{"formula": "hafnium tin sulfide (HfSnS4)", "sg": "P3m1", "xc": "r²SCAN", "theoretical widest band gap in the vicinity of the Fermi level [eV]": 1.499, "theoretical energy separation between the highest filled and lowest empty states [eV]": 1.499}
{"formula": "ordered Cd0.2Hg0.8S", "sg": "I-4m2", "case": "v_{S}^{×} center (site 3 of 3), calculated in a cell of 30 atoms", "xc": "HSEsol", "theoretical widest band gap in the vicinity of the Fermi level [eV]": 1.370, "theoretical energy separation between the highest filled and lowest empty states [eV]": 1.370}